Computed values

RPBE ΔSCF on r2SCAN+rVV10 geometries run on bare, distorted (100) surface of cubic TaN, surface Ta atom (bonded to 5 N, and to Cl of the adsorbate; 0.5 Å below the adsorbate-free surface's top heavy atom; one of 2 alike) beside reacted SOCl2 (split into OS (on Ta) and 2 × Cl (on Ta)), coverage 0.65 × 10¹⁴ cm⁻² (remark: its lab check passed, but had no case like this; the thin slab distorts; the surface is metastable, as it has a lower form; the slab is probably too thin, so it may be 0.4 eV off; other products may be lower) finished: core-level Ta 4f7/2 binding-energy shift (relative to the substrate's own line) = 0.03 eV